KTlNpCl6 [P-31c] was studied in r²SCAN+rVV10, where its magnetisation equals 0.12 T. alluaudite-type AgCo3H2P3O12 was studied in r²SCAN+U, where its magnetisation equals 0.16 T. Within r²SCAN+U, LiMnPu2O8 [Cmmm] is found to have a magnetisation of 0.65 T. Within r²SCAN+rVV10, Rb3Pu3TaSe8 [R-3m] is found to have a magnetisation of 0.39 T and a spin polarisation at Fermi level of 100 %. Within r²SCAN+U, NpCsI4 [C2/c] is found to have a magnetisation of 0.15 T. PtCsF6 [R-3m] was studied in r2SCAN, where its magnetisation equals 0.078 T and its spin polarisation at Fermi level equals -100 %. Within r2SCAN, Fe10ZrLa [Pmmm] is found to have a magnetisation of 1.55 T and a spin polarisation at Fermi level of -55 %. Cs3LiHg2F9 [P-3m1] was studied in r2SCAN, where its magnetisation equals 0.045 T and its spin polarisation at Fermi level equals -100 %. Within r2SCAN, EuRbFr2F6 [Fm-3m] is found to have a magnetisation of 0.30 T. Ag4BiF10 [I4/m] was studied in r2SCAN, where its magnetisation equals 0.17 T and its spin polarisation at Fermi level equals -100 %. PuRbGe2Cl8 [P-1] was studied in r²SCAN+rVV10, where its magnetisation equals 0.16 T. Zn3NaRb4F12 [Im-3m] was studied in r2SCAN, where its magnetisation equals 0.041 T and its spin polarisation at Fermi level equals -100 %.